First-principles data

At the DD-RSH-CAM level, Pb at the Bi position in Bi₁₄O₁₆(SeO₄)₅ [C2, No. 5] (site 4c at 0.24 0 0.82) shows an E(2+/3+) - E_VBM of 0.84 eV, an E_CBM - E(2+/3+) of 3.90 eV, an E(-/2+) - E_VBM of 1.72 eV and an E_CBM - E(-/2+) of 3.02 eV.
At the r2SCAN+rVV10 with HSE06 band edges level, F on Se's site in Mg2P2Se6 [R-3] (in the growth that favours it most) shows a formation energy at the VBM for charge state +1 of 1.07 eV, a formation energy at the VBM for charge state 0 of 1.61 eV and a formation energy at the VBM for charge state -1 of 2.51 eV.
At the HSE06 hybrid DFT level, a (130) slab of BaBiO₂I [Cmcm, No. 63] (terminated by BaBiO₂I over BaBiO₂I, from the bulk band edges) shows an ionization potential (IP) of 5.7 eV.
According to r2SCAN+U, a neutral O-site vacancy in Sr₃InCrO₆ [R3̄c, No. 167] (O-rich) has a change in net magnetisation of 0.0 μ_B.